| formula | symmetry | system | theory | remark | surface energy [J/m^2] |
|---|---|---|---|---|---|
| FeNi6 | I4/mmm | (100) surface, 6.1 Å film | r²SCAN | - | 2.51 |
| Mo3Al2C | P4132 | (001) surface, 3.4 Å film | PBEsol | - | 2.73 |
| Sr₂Pt₃Zn₆ | P-62m | (10-10)-oriented surface, t_film = 13.3 Å | PET-OMat-S (machine-learned potential) | - | 0.74 |
| NaN3 | R-3m | (10-10) surface, 6.3 Å film | rMS-RPBEl | doubtful: it includes the strain energy of another functional's geometry | 0.28 |
| ordered Cs₀.₄Li₀.₆Br | C2/m | (010)-oriented surface, t_film = 6.5 Å | HSE06 | - | 0.15 |
| Mo2Ru3Ni | P3m1 | (11-20) surface, 6.8 Å film | PBEsol | - | 3.07 |
| Zr₃In | P6₃/mmc | (0001)-oriented surface, t_film = 10.3 Å | vdW-DF3-opt2 | doubtful: it includes the strain energy of another functional's geometry | 1.74 |
| BaCu | R-3m | (11-20)-oriented surface, t_film = 8.7 Å | PBEsol | - | 0.58 |